Simulation summary

Q: What does DFT (r2SCAN) give for an O atom (bonded to 1 Ga and 3 Zn; 3.35 Å from the defect) at interstitial H (charge -1; as H on metal; nearest metals Ga at 1.6 Å, Zn at 2.5 Å, Zn at 3.0 Å, Zn at 3.1 Å and Zn at 3.2 Å) in amorphous Ga-Zn oxide (Ga:Zn = 2:1) (remark: such values missed their lab check; a learned potential made the glass; usually not the lowest form at this charge)?
A: The ¹⁷O quadrupolar coupling constant C_Q is 2.50 MHz and the quadrupolar asymmetry parameter η_Q is 0.70.

Q: What does LAK on r2SCAN geometries give for an O atom (bonded to 3 In and 1 Zn; 3.14 Å from the defect) at an O vacancy holding one H (charge -1; as H on metal; the missing O was bonded to 2 In and 1 Zn; nearest metals In at 1.5 Å, In at 1.8 Å, Zn at 2.1 Å, Ga at 3.3 Å and Zn at 3.5 Å) in InGaZnO₄ in a low-density amorphous state at 5.24 g/cm³ (remark: such values missed their lab check; a learned potential made the glass; it may ionize in a larger cell; metals trap two of the electrons, and in HSE06 such forms are almost never as stable as charge +1)?
A: The ¹⁷O quadrupolar coupling constant C_Q is 2.21 MHz.

Q: What does LAK on r2SCAN geometries give for an O atom (bonded to 2 In and 1 Zn; 3.10 Å from the defect) at interstitial H (charge +1; as a hydroxyl; nearest metals In at 2.6 Å, In at 2.7 Å, In at 3.0 Å, In at 3.1 Å and In at 3.1 Å) in amorphous InZnO_x (In/Zn = 2/1) (remark: such values missed their lab check; a learned potential made the glass; includes a lasting rearrangement of the glass)?
A: The ¹⁷O quadrupolar coupling constant C_Q is 2.50 MHz.

Task: estimate the DFT (r2SCAN) result for an O atom (bonded to 3 In and 1 Zn at 2.01 to 2.26 Å) in amorphous multicomponent oxide with In, Ga and Zn cations in a mole ratio of 2:1:3 (defect-free, quenched sample 3) (remark: such values missed their lab check; a learned potential made the glass).
Answer: ¹⁷O quadrupolar coupling constant C_Q 2.18 MHz and quadrupolar asymmetry parameter η_Q 0.30

Task: estimate the HSE06 on r2SCAN geometries result for an O atom (bonded to 1 In, 1 Ga and 2 Zn; 2.94 Å from the defect) at interstitial H (charge -1; as H on metal; nearest metals Zn at 1.6 Å, Zn at 1.9 Å, Ga at 2.5 Å, Zn at 2.6 Å and Ga at 3.0 Å) in amorphous In-Ga-Zn oxide (In:Ga:Zn = 1:1:2) (remark: such values missed their lab check; a learned potential made the glass; usually not the lowest form at this charge).
Answer: ¹⁷O quadrupolar coupling constant C_Q -3.07 MHz

Task: estimate the DFT (r2SCAN) result for an O atom (bonded to 3 Ga; 3.03 Å from the defect) at interstitial H (charge -1; as H on metal; nearest metals Ga at 1.6 Å, Ga at 2.3 Å, Ga at 2.6 Å, Ga at 3.0 Å and Ga at 3.2 Å) in amorphous GaZnO_x (Ga/Zn = 5/1) (remark: such values missed their lab check; a learned potential made the glass; usually not the lowest form at this charge).
Answer: ¹⁷O quadrupolar coupling constant C_Q 5.67 MHz and quadrupolar asymmetry parameter η_Q 0.39

Task: estimate the HSE06 on r2SCAN geometries result for an O atom (bonded to 2 In and 1 Ga; 3.73 Å from the defect) at an O vacancy with one H 3.2 Å away (charge -1; as H on metal; the missing O was bonded to 3 In and 1 Ga; the metals nearest to the vacant site are Ga at 1.7 Å, In at 1.8 Å, In at 2.5 Å, Ga at 3.6 Å and Ga at 3.7 Å) in amorphous InGaO_x (In/Ga = 1/1) (remark: such values missed their lab check; a learned potential made the glass; metals trap two of the electrons, and in HSE06 such forms are almost never as stable as charge +1).
Answer: ¹⁷O quadrupolar coupling constant C_Q 3.93 MHz

Q: What does LAK on r2SCAN geometries give for an O atom (bonded to 4 In; 3.19 Å from the defect) at an O vacancy holding one H (charge +1; as H on metal; the missing O was bonded to 2 In, 1 Ga and 1 Zn; nearest metals Ga at 1.9 Å, In at 2.3 Å, Zn at 2.5 Å, In at 2.7 Å and In at 3.9 Å) in amorphous multicomponent oxide with In, Ga and Zn cations in a mole ratio of 4:1:1 (remark: such values missed their lab check; a learned potential made the glass)?
A: The ¹⁷O quadrupolar coupling constant C_Q is 1.84 MHz.

Task: estimate the HSE06 on r2SCAN geometries result for an O atom (bonded to 2 In and 2 Zn at 1.93 to 2.19 Å) in amorphous multicomponent oxide with In, Ga and Zn cations in a mole ratio of 5:1:6 (defect-free, quenched sample 6) (remark: such values missed their lab check; a learned potential made the glass).
Answer: ¹⁷O quadrupolar coupling constant C_Q 1.64 MHz

Task: estimate the DFT (r2SCAN) result for an O atom (bonded to 1 In and 3 Zn; 1.90 Å from the defect) at interstitial H (charge -1; as a hydroxyl; nearest metals Zn at 2.4 Å, Zn at 2.5 Å, Zn at 2.5 Å, Zn at 2.5 Å and In at 3.1 Å) in amorphous InZnO_x (In/Zn = 1/2) (remark: such values missed their lab check; a learned potential made the glass; it may ionize in a larger cell; metals trap two of the electrons, and in HSE06 such forms are almost never as stable as charge +1; includes a lasting rearrangement of the glass).
Answer: ¹⁷O quadrupolar coupling constant C_Q 3.34 MHz and quadrupolar asymmetry parameter η_Q 0.50

Q: What does DFT (r2SCAN) give for an O atom (bonded to 1 In, 1 Ga and 1 Zn; 2.84 Å from the defect) at an O vacancy (charge +2; the missing O was bonded to 2 Ga and 1 Zn; nearest metals Ga at 2.2 Å, Zn at 2.5 Å, Ga at 2.9 Å, Ga at 3.0 Å and Ga at 3.2 Å) in amorphous In-Ga-Zn oxide (In:Ga:Zn = 1:4:1) (remark: such values missed their lab check; a learned potential made the glass; includes a lasting rearrangement of the glass)?
A: The ¹⁷O quadrupolar coupling constant C_Q is 5.25 MHz and the quadrupolar asymmetry parameter η_Q is 0.36.

Task: estimate the HSE06 on r2SCAN geometries result for an O atom (bonded to 3 Ga; 3.86 Å from the defect) at interstitial H (charge +1; as a hydroxyl; nearest metals In at 2.5 Å, Ga at 2.6 Å, In at 2.6 Å, Ga at 2.8 Å and In at 2.8 Å) in amorphous InGaO_x (In/Ga = 2/1) (remark: such values missed their lab check; a learned potential made the glass; the sign means little, as η is near 1).
Answer: ¹⁷O quadrupolar coupling constant C_Q 2.45 MHz

Q: What does HSE06 on r2SCAN geometries give for an O atom (bonded to 1 In and 2 Ga at 1.85 to 2.10 Å) in amorphous In-Ga-Zn oxide (In:Ga:Zn = 2:3:1) (defect-free, quenched sample 8) (remark: such values missed their lab check; a learned potential made the glass)?
A: The ¹⁷O quadrupolar coupling constant C_Q is 5.11 MHz.

Q: What does HSE06 on r2SCAN geometries give for an O atom (bonded to 2 Ga and 1 Zn at 1.83 to 1.92 Å) in amorphous GaZnO_x (Ga/Zn = 1/1) (defect-free, quenched sample 7) (remark: such values missed their lab check; a learned potential made the glass; the sign means little, as η is near 1)?
A: The ¹⁷O quadrupolar coupling constant C_Q is 4.40 MHz.

Task: estimate the DFT (r2SCAN) result for an O atom (bonded to 2 In and 2 Zn; 3.84 Å from the defect) (the lower in coupling of 2 such) at an O vacancy holding two H (charge +2; as one H on metal and a hydroxyl; the missing O was bonded to 3 In; nearest metals In at 1.9 Å, In at 2.3 Å, In at 2.7 Å, Zn at 3.3 Å and Zn at 3.4 Å) in amorphous InZnO_x (In/Zn = 1/1) (remark: such values missed their lab check; a learned potential made the glass; includes a lasting rearrangement of the glass).
Answer: ¹⁷O quadrupolar coupling constant C_Q -1.38 MHz and quadrupolar asymmetry parameter η_Q 0.69

Task: estimate the HSE06 on r2SCAN geometries result for an O atom (bonded to 3 In and 1 Ga; 3.53 Å from the defect) at interstitial H (charge +1; as a hydroxyl; nearest metals Ga at 2.4 Å, Zn at 2.7 Å, In at 2.7 Å, Ga at 2.8 Å and In at 3.2 Å) in amorphous multicomponent oxide with In, Ga and Zn cations in a mole ratio of 3:2:1 (remark: such values missed their lab check; a learned potential made the glass).
Answer: ¹⁷O quadrupolar coupling constant C_Q 4.05 MHz

Task: estimate the DFT (r2SCAN) result for an O atom (bonded to 4 In; 2.71 Å from the defect) at an O vacancy holding two H (charge 0; as two H on metals; the missing O was bonded to 3 In; nearest metals In at 1.8 Å, In at 2.2 Å, In at 2.3 Å, In at 3.1 Å and In at 3.3 Å) in amorphous InZnO_x (In/Zn = 5/1) (remark: such values missed their lab check; a learned potential made the glass; includes a lasting rearrangement of the glass).
Answer: ¹⁷O quadrupolar coupling constant C_Q 2.66 MHz and quadrupolar asymmetry parameter η_Q 0.85

Q: What does LAK on r2SCAN geometries give for an O atom (bonded to 3 Ga; 3.36 Å from the defect) at an O vacancy (charge +2; the missing O was bonded to 3 Ga; nearest metals Ga at 1.6 Å, Ga at 2.0 Å, Ga at 2.1 Å, Ga at 3.6 Å and Ga at 3.6 Å) in a-Ga₂O₃ (remark: such values missed their lab check; a learned potential made the glass; includes a lasting rearrangement of the glass)?
A: The ¹⁷O quadrupolar coupling constant C_Q is 6.08 MHz.

Task: estimate the DFT (r2SCAN) result for an O atom (bonded to 2 In, 1 Ga and 1 Zn; 2.88 Å from the defect) at an O vacancy holding one H (charge -1; as H on metal; the missing O was bonded to 2 In and 2 Zn; nearest metals In at 2.0 Å, Zn at 2.0 Å, In at 2.1 Å, Zn at 2.3 Å and Ga at 3.4 Å) in amorphous multicomponent oxide with In, Ga and Zn cations in a mole ratio of 2:1:2 (remark: such values missed their lab check; a learned potential made the glass; it may ionize in a larger cell; metals trap two of the electrons, and in HSE06 such forms are almost never as stable as charge +1).
Answer: ¹⁷O quadrupolar coupling constant C_Q 2.94 MHz and quadrupolar asymmetry parameter η_Q 0.58

Q: What does DFT (r2SCAN) give for an O atom (bonded to 4 Zn; 3.52 Å from the defect) at interstitial H (charge +1; as a hydroxyl; nearest metals Zn at 2.4 Å, Zn at 2.5 Å, Zn at 2.6 Å, Zn at 2.8 Å and Zn at 2.8 Å) in amorphous GaZnO_x (Ga/Zn = 1/5) (remark: such values missed their lab check; a learned potential made the glass)?
A: The ¹⁷O quadrupolar coupling constant C_Q is -0.55 MHz and the quadrupolar asymmetry parameter η_Q is 0.79.

Q: What does DFT (r2SCAN) give for an O atom (bonded to 4 In at 2.14 to 2.58 Å) in amorphous multicomponent oxide with In, Ga and Zn cations in a mole ratio of 2:1:1 (defect-free, quenched sample 8) (remark: such values missed their lab check; a learned potential made the glass)?
A: The ¹⁷O quadrupolar coupling constant C_Q is 2.05 MHz and the quadrupolar asymmetry parameter η_Q is 0.80.

Task: estimate the HSE06 on r2SCAN geometries result for an O atom (bonded to 3 Ga at 1.87 to 2.09 Å) in amorphous InGaO_x (In/Ga = 1/2) (defect-free, quenched sample 4) (remark: such values missed their lab check; a learned potential made the glass).
Answer: ¹⁷O quadrupolar coupling constant C_Q 3.77 MHz

Q: What does LAK on r2SCAN geometries give for an O atom (bonded to 4 Zn; 3.38 Å from the defect) at an O vacancy with one H 3.4 Å away (charge -1; as H on metal; the missing O was bonded to 4 Zn; the metals nearest to the vacant site are In at 1.8 Å, Zn at 1.9 Å, Zn at 1.9 Å, Zn at 2.7 Å and Zn at 3.1 Å) in amorphous In-Zn oxide (In:Zn = 1:3) (remark: such values missed their lab check; a learned potential made the glass; it may ionize in a larger cell; metals trap two of the electrons, and in HSE06 such forms are almost never as stable as charge +1)?
A: The ¹⁷O quadrupolar coupling constant C_Q is 2.60 MHz.

Task: estimate the DFT (r2SCAN) result for an O atom (bonded to 2 In and 1 Ga at 1.80 to 2.11 Å) in amorphous multicomponent oxide with In, Ga and Zn cations in a mole ratio of 1:2:1 (defect-free, quenched sample 7) (remark: such values missed their lab check; a learned potential made the glass).
Answer: ¹⁷O quadrupolar coupling constant C_Q 5.23 MHz and quadrupolar asymmetry parameter η_Q 0.14

Q: What does DFT (r2SCAN) give for an O atom (bonded to 4 Zn at 1.94 to 2.04 Å) in amorphous GaZnO_x (Ga/Zn = 1/2) (defect-free, quenched sample 5) (remark: such values missed their lab check; a learned potential made the glass)?
A: The ¹⁷O quadrupolar coupling constant C_Q is 4.67 MHz and the quadrupolar asymmetry parameter η_Q is 0.09.

Task: estimate the DFT (r2SCAN) result for an O atom (bonded to 2 In and 1 Zn; 2.61 Å from the defect) at an O vacancy holding two H (charge 0; as two H on metals; the missing O was bonded to 2 In and 1 Ga; nearest metals In at 1.8 Å, Ga at 2.0 Å, In at 2.9 Å, Zn at 3.1 Å and In at 3.3 Å) in amorphous multicomponent oxide with In, Ga and Zn cations in a mole ratio of 3:1:1 (remark: such values missed their lab check; a learned potential made the glass; includes a lasting rearrangement of the glass).
Answer: ¹⁷O quadrupolar coupling constant C_Q 3.40 MHz and quadrupolar asymmetry parameter η_Q 0.89

Q: What does DFT (r2SCAN) give for an O atom (bonded to 4 In; 2.88 Å from the defect) at an O vacancy (charge +2; the missing O was bonded to 2 In and 2 Zn; nearest metals Zn at 2.2 Å, In at 2.3 Å, In at 2.5 Å, Zn at 2.5 Å and In at 3.4 Å) in amorphous multicomponent oxide with In, Ga and Zn cations in a mole ratio of 10:1:1 (remark: such values missed their lab check; a learned potential made the glass)?
A: The ¹⁷O quadrupolar coupling constant C_Q is 2.22 MHz and the quadrupolar asymmetry parameter η_Q is 0.40.

Task: estimate the HSE06 on r2SCAN geometries result for an O atom (bonded to 1 In, 1 Ga and 2 Zn at 1.85 to 2.21 Å) in amorphous multicomponent oxide with In, Ga and Zn cations in a mole ratio of 1:3:6 (defect-free, quenched sample 8) (remark: such values missed their lab check; a learned potential made the glass).
Answer: ¹⁷O quadrupolar coupling constant C_Q 2.53 MHz

Q: What does DFT (r2SCAN) give for an O atom (bonded to 1 In and 2 Ga at 1.85 to 2.18 Å) in amorphous InGaO_x (In/Ga = 1/5) (defect-free, quenched sample 6) (remark: such values missed their lab check; a learned potential made the glass)?
A: The ¹⁷O quadrupolar coupling constant C_Q is 5.37 MHz and the quadrupolar asymmetry parameter η_Q is 0.84.